Computed values

| Crystal | Symmetry | Case | Theory | Remark | γ_surf [J/m²] |
|---|---|---|---|---|---|
| mitrofanovite Pt3Te4 | - | (11-20) surface, d_slab = 8.0 Å | DFT (PBEsol) | - | 0.96 |
| MnSe2O5 | C2/c | (001) surface, 5.1 Å film | HSE06 hybrid DFT | - | 0.16 |
| CoAl12 | Im-3, cubic | (001) surface, d_slab = 11.1 Å | MACE-MPA-0 (machine-learned potential) | - | 0.96 |
| TaRuCoGa | F-43m, cubic | (110) surface, d_slab = 6.4 Å | r2SCAN meta-GGA | doubtful | 2.37 |
| Ru3Rh2CoAl6 | Immm | (001) surface, 6.3 Å film | MACE-MPA-0 (machine-learned potential) | - | 2.14 |
| Au2SnSb | R-3m, rhombohedral | (11-20) surface, d_slab = 8.1 Å | r2SCAN+SOC | doubtful: it includes the strain energy of another functional's geometry | 0.66 |
| SrPtH4 | Immm, orthorhombic | (001) surface, d_slab = 14.0 Å | vdW-DF3-opt1 | - | 0.38 |
| LuPtP | P-6m2, hexagonal | (11-20) surface, d_slab = 6.1 Å | r2SCAN meta-GGA | - | 1.52 |
| Ta2MoFe | Fm-3m, cubic | (110) surface, d_slab = 6.6 Å | DFT-LDA | doubtful: it includes the strain energy of another functional's geometry | 3.14 |
| TiVS3 | P2_1/m, monoclinic | (100) surface, d_slab = 11.4 Å | DFT (PBEsol) | - | 1.03 |
| ScInGa2N4 | C2/m, monoclinic | (010) surface, d_slab = 6.3 Å | DFT (PBEsol) | - | 1.76 |
| NbNiSi | P4/nmm, tetragonal | (100) surface, d_slab = 8.8 Å | HSE06 hybrid DFT | doubtful: it includes the strain energy of another functional's geometry | 2.89 |
| PtCu2Al | F-43m | (110) surface, 8.4 Å film | HSE06 hybrid DFT | doubtful: it includes the strain energy of another functional's geometry | 1.44 |
| Ti6RhNi5 | C2/m, monoclinic | (100) surface, d_slab = 6.4 Å | DFT (PBEsol) | - | 2.13 |
| K2PdS2 | Pbam, orthorhombic | (100) surface, d_slab = 10.2 Å | HSE06 hybrid DFT | - | 0.56 |
| Ca2W2N5 | C2/m, monoclinic | (110) surface, d_slab = 14.0 Å | PET-OMat-S (machine-learned potential) | - | 0.93 |